Computed values

V3PO7 (R3m), (11-20) surface, 4.0 Å film by HSE => valence band maximum below the vacuum level 4.8 eV
Ag2CdP2S6, neutral P-on-Ag antisite (P_Ag) in a sheet, 33-atom cell by vdW-DF2 (remark: doubtful) => valence band maximum below the vacuum level 5.5 eV
Hf2SnS5Se (Cm), freestanding sheet, 2 layers by TPSS (remark: doubtful) => valence band maximum below the vacuum level 6.3 eV
Cd2ZnSSe2 (Cmc2_1), (110) surface, 12.4 Å film by r²SCAN => valence band maximum below the vacuum level 5.7 eV
ordered Ga0.75Al0.25P0.75Sb0.25 (R3m), (11-20) surface, 9.9 Å film by GGA-PBEsol => valence band maximum below the vacuum level 4.9 eV
CaPtP (Pmc21), (110) surface, 3.8 Å film by r2SCAN+D3(BJ) => valence band maximum below the vacuum level 2.6 eV
ordered Ga0.75Al0.25P0.25Sb0.75 (P3m1), (11-20) surface, 10.5 Å film by r²SCAN => valence band maximum below the vacuum level 5.0 eV
trigonal Na3InCl6 (P-31c), (0001) surface, 18.5 Å film by HSE12s => valence band maximum below the vacuum level 9.4 eV
LiTlHgTe2 (C2/m), (001) surface, 9.1 Å film by r2SCAN+SOC => valence band maximum below the vacuum level 4.8 eV
ordered W0.4Mo0.6S0.4Se1.6, freestanding sheet by HSE => valence band maximum below the vacuum level 5.7 eV
yttrium bromide, neutral Br-on-Y antisite (Br_Y) in a sheet, 32-atom cell by GGA-PBEsol => valence band maximum below the vacuum level 6.5 eV
GeSbTe (Pnna), freestanding sheet, 1 layer by HISS => valence band maximum below the vacuum level 5.7 eV
O3-sodium cobalt oxide (R-3m), (11-20) surface, 8.7 Å film by GGA-PBEsol (remark: doubtful) => valence band maximum below the vacuum level 3.6 eV
HfPt2Se3Te3 (Cm), freestanding sheet, 1 layer by HSE06+D3(BJ) (remark: doubtful: this k-mesh is coarse for a metal) => valence band maximum below the vacuum level 4.9 eV
ScTaS4 (P2/m), freestanding sheet, 3 layers by sX-LDA (remark: doubtful: this k-mesh is coarse for a metal) => valence band maximum below the vacuum level 6.6 eV
TiGeO4 (P2_1/c), (001) surface, 9.8 Å film by GGA-PBEsol => valence band maximum below the vacuum level 6.9 eV